First-principles data

Task: estimate the r2SCAN with HSE06 band edges result for aluminum on the silicon site in Hf₃O₈Si (space group I4̄2m, no. 121) (optimal growth conditions for forming the defect).
Answer: defect formation energy ΔH_D,q (q = +1, E_F = E_V) 0.83 eV and defect formation energy ΔH_D,q (q = -1, E_F = E_V) 2.27 eV

Task: estimate the r2SCAN with HSE06 band edges result for the vanadium vacancy in O₈SnSrV₂ (space group C2/c, no. 15) (optimal growth conditions for forming the defect).
Answer: defect formation energy ΔH_D,q (q = +3, E_F = E_V) 2.30 eV, defect formation energy ΔH_D,q (q = +2, E_F = E_V) 2.43 eV, defect formation energy ΔH_D,q (q = +1, E_F = E_V) 3.99 eV, defect formation energy ΔH_D,q (q = 0, E_F = E_V) 6.65 eV, defect formation energy ΔH_D,q (q = -1, E_F = E_V) 9.56 eV and defect formation energy ΔH_D,q (q = -2, E_F = E_V) 13.10 eV

Q: What does r2SCAN+rVV10 with HSE06 band edges give for nitrogen on the selenium site in GeSe₃Si (space group C2/m, no. 12) (4i, frac. coords. 0.15 0 0.59, growth conditions minimizing the defect's E_form)?
A: The defect formation energy ΔH_D,q (q = 0, E_F = E_V) is 2.58 eV and the defect formation energy ΔH_D,q (q = -1, E_F = E_V) is 2.69 eV.

Q: What does r2SCAN+rVV10 with HSE06 band edges give for magnesium on the yttrium site in AgBaTe₃Y (space group Cmcm, no. 63) (optimal growth conditions for forming the defect)?
A: The defect formation energy ΔH_D,q (q = 0, E_F = E_V) is 0.78 eV and the defect formation energy ΔH_D,q (q = -1, E_F = E_V) is 0.80 eV.